{"formula": "Sn₂Ge₃SSe₄", "sg": "Cm", "xc": "DFT (r2SCAN)", "formation energy per atom [eV per atom]": -0.24}
{"formula": "SbBiSeTe2", "case": "sheet", "xc": "DFT-LDA", "formation energy per atom [eV per atom]": -0.17}
{"formula": "TaMoRu₃Co₃", "sg": "Pm", "xc": "DFT (r2SCAN)", "formation energy per atom [eV per atom]": -0.03}
{"formula": "PtNi7Si4", "sg": "Pmm2", "xc": "SevenNet-0 (machine-learned potential)", "formation energy per atom [eV per atom]": -0.55}